Computed values

We ran Stillinger-Weber (force field) on Cd3S2Se (P3m1, no. 156) (-2% biaxial strain parallel to (10-10)) and found that its average volume per atom is 25.0 Å3/atom.
We ran PBEsol+D3(BJ) on ordered Hg0.5Zn0.5S (Cm, no. 8) (-1.5% biaxial strain parallel to (010)) and found that its average volume per atom is 21.6 Å3/atom.
We ran r²SCAN on Ba6SiGeO10 (I-42m, no. 121) (-0.5% biaxial strain parallel to (110)) and found that its average volume per atom is 16.9 Å3/atom.
When the potassium zinc selenide K6ZnSe4 (P63mc, no. 186) is calculated with PET-MAD-S 1.6 (machine-learned potential), the average volume per atom is 32.3 Å3/atom.